Computed values

[rev-vdW-DF2//r2SCAN+rVV10] α-cristobalite SiO2(101) with a single-silanol surface concentration of 4.9 × 10¹⁴ cm⁻², reaction O-Sn(OMe)3* + NH3 → O-Sn(NH2)(OMe)2* + MeOH (co-reactant's ligand exchange; following O-H* + Sn(OMe)4 → O-Sn(OMe)3* + MeOH; the grafted Sn is bonded to one O and one OH of the surface), 1.63 nm² cell (remark: r2SCAN+rVV10 missed its lab check on barriers): activation barrier (from the adsorbed state) = 0.59 eV, transition-state energy (relative to the separated reactants) = -0.48 eV, reverse barrier (from the adsorbed products) = 0.02 eV, overall barrier (largest rise from any state to a later one, desorption included) = 1.46 eV